First-principles data

compound & symmetry & method & result \\
\hline
GaInB$_{2}$As$_{3}$Sb & Cm & r2SCAN meta-GGA & mean In–neighbor distance (4 nearest neighbors) 2.601 Å; mean Ga–neighbor distance (4 nearest neighbors) 2.498 Å \\
Ga$_{2}$In$_{3}$P$_{4}$Sb & Cm & HSE06 hybrid DFT & mean In–neighbor distance (4 nearest neighbors) 2.578 Å; mean Ga–neighbor distance (4 nearest neighbors) 2.480 Å \\
GaIn$_{3}$P$_{4}$ & Amm2 & r2SCAN meta-GGA & mean In–neighbor distance (4 nearest neighbors) 2.548 Å \\
TlInPBi & Cc & r2SCAN meta-GGA & mean In–neighbor distance (4 nearest neighbors) 2.745 Å; mean Tl–neighbor distance (4 nearest neighbors) 2.806 Å \\
InAl$_{3}$S$_{2}$Se$_{4}$ & P1 & r2SCAN meta-GGA & mean In–neighbor distance (4 nearest neighbors) 2.571 Å \\
InAl$_{3}$PAsSb$_{2}$ & Cm & r2SCAN meta-GGA & mean In–neighbor distance (4 nearest neighbors) 2.690 Å; mean Al–neighbor distance (4 nearest neighbors) 2.561 Å \\
CsInSe2 & C2/c & r2SCAN meta-GGA & mean In–neighbor distance (4 nearest neighbors) 2.608 Å \\
Sn$_{7}$InAu$_{2}$ & P1 & r2SCAN meta-GGA & mean In–neighbor distance (4 nearest neighbors) 2.971 Å \\
GaIn$_{3}$P$_{2}$Sb$_{2}$ & C2 & HSE06 hybrid DFT & mean In–neighbor distance (4 nearest neighbors) 2.691 Å; mean Ga–neighbor distance (4 nearest neighbors) 2.531 Å \\
InGaP2 & Cmmm & r2SCAN meta-GGA & mean In–neighbor distance (4 nearest neighbors) 2.548 Å \\
In$_{3}$Tl$_{2}$P$_{3}$S$_{3}$ & Pm & r2SCAN meta-GGA & mean In–neighbor distance (4 nearest neighbors) 2.532 Å; mean Tl–neighbor distance (4 nearest neighbors) 2.588 Å \\
Ga$_{3}$InN$_{4}$ & Cm & r2SCAN meta-GGA & mean In–neighbor distance (4 nearest neighbors) 2.110 Å; mean Ga–neighbor distance (4 nearest neighbors) 1.974 Å \\